## SiO2 film on the Si(001) substrate, added F atom (bonded to 1 Si at 1.57 Å; 3.9 Å into the amorphous SiO2 from the interface) at an O dangling bond (backed by one Si) with F in place of the O (charge 0; 3.9 Å into the amorphous SiO2 from the interface) in a stack
r²SCAN ΔSCF on HSE06 geometries results
remark: atoms' shifts narrowly missed their lab check; one small model of the interface
F 1s core-level binding energy referenced to the Si VBM, calibrated against one measured line: 686.82 eV

## uncovered (111) face of copper, surface Cu atom (bonded to H and 9 Cu, and to B of the adsorbate; 0.1 Å above the adsorbate-free surface's top heavy atom; one of 3 alike) beside intact adsorbed BH3, at a coverage of 1.14/nm²
r²SCAN on r²SCAN+rVV10 geometries results
ground-state Bader charge of Cu: 0.08 e
net Bader charge of the core-ionized copper atom, core-hole charge included: 0.59 e

## gas-phase ion-pair formation e⁻ + Co(MeCp)H → Co(MeCp)⁺ + H⁻ + e⁻
PBE0-D3(BJ)//ωB97X-D3(BJ) results
remark: not checked against measurements
thermochemical threshold Eth(0 K): 8.85 eV

## 2H-WSe2 (P63/mmc) containing 2.0×10²¹ cm⁻³ substitutional Nb_W defects (12.5% of W sites), bulk layered crystal, periodic array of neutral dopants, at the undoped r2SCAN+rVV10 lattice, site symmetry -6m2
r²SCAN+rVV10 results
remark: not checked against measurements; the moment in the relaxation may come from a coarse k-mesh
total magnetization per dopant atom: 0.30 μ_B

## SnF4(001), top Sn atom (originally bonded to 6 F) carrying 2 hfac (the surface has 2 F fewer), 1.65 nm² cell
r²SCAN+rVV10 results
Bader charge on Sn: 2.75 e
total ligand charge by Bader partitioning: -1.21 e
outward shift of the Sn atom: 1.24 Å
shortest bond length between the Sn atom and the surface: 2.16 Å
CN of Sn to the surface (remaining bonds, excluding ligands): 4

## TiO2:Ga (rutile, 2 Ga_Ti + 1 V_O in 12 f.u.), lowest arrangement found, stress-free, space group Pmm2, the ideal rutile cell's axes a ≤ b
PBEsol on r²SCAN+rVV10 geometries results
remark: this method missed its lab check
high-frequency dielectric constant along a: 6.37
b-axis optical permittivity: 6.37
optical permittivity ε∞ along c: 7.62

## the gas-phase reaction GeMeF3 → GeF3 + Me
ωB97M-V//PBE0-D3(BJ) results
bond dissociation enthalpy at 298 K: 357.8 kJ mol⁻¹
G(products) − G(reactants) at 298 K and 1 bar: 310 kJ mol⁻¹
G(products) − G(reactants) at 500 K and 1 bar: 277 kJ mol⁻¹
G(products) − G(reactants) at 700 K and 1 bar: 244 kJ mol⁻¹

## gas-phase dissociation GeH2(PMe3) → GeH(PMe3) + H
B2GP-PLYP-D3(BJ)//ωB97X-D3(BJ) results
remark: not checked against measurements
bond dissociation energy at 0 K: 2.88 eV

## free-standing (110) slab of monoclinic (P21/c) HfO2 with 3 cation layers, uncovered surfaces
r²SCAN+rVV10 results
remark: not checked against measurements; it may have no barrier to the lower form; only metastable
magnitude of the in-plane relative cation–anion displacement in the middle of the slab: 0.059 Å
magnitude of the out-of-plane cation–anion polar displacement at the film center: 0.083 Å

## isolated neutral Ar–Sr diatomic system, pair energy minus the sum of the isolated-atom energies, lowest state found
scalar-relativistic Hartree-Fock results
remark: not checked against measurements
interaction energy at a separation of 2 Å: 5.751 eV
interaction energy at a separation of 2.2 Å: 3.077 eV
interaction energy at a separation of 2.4 Å: 1.726 eV
interaction energy at a separation of 2.6 Å: 1.046 eV
interaction energy at a separation of 2.8 Å: 0.694 eV
interaction energy at a separation of 3 Å: 0.497 eV

## PtO + O⁻ channel of DEA to gaseous PtO2
CCSD(T)//ωB97X-D3(BJ) results
remark: not checked against measurements; some of this molecule's thresholds have a large triples correction
thermochemical threshold Eth(0 K): 3.80 eV

## a-SiO2 with a surface OH coverage of 4.1 per nm², Mo(CO)6 adsorbed on a full inhibitor layer of bis(dimethylamino)dimethylsilane (bound by SiMe2(NMe2)2 + H* → SiC4H12N* + C2H7N; 2.1 per nm²), less one molecule per cell,, at a gas pressure of 10 Pa, in a 1.45 nm² simulation cell
transition-state theory on optB88-vdW//r²SCAN+rVV10 results
remark: not checked against measurements; one patch of a glass that a learned potential made; the reference layer relaxed to a lower form; the slab has a lower form; with estimated vibrations
log₁₀ of the equilibrium fractional surface coverage of the undissociated molecule at 250 °C, reactions excluded: -5.6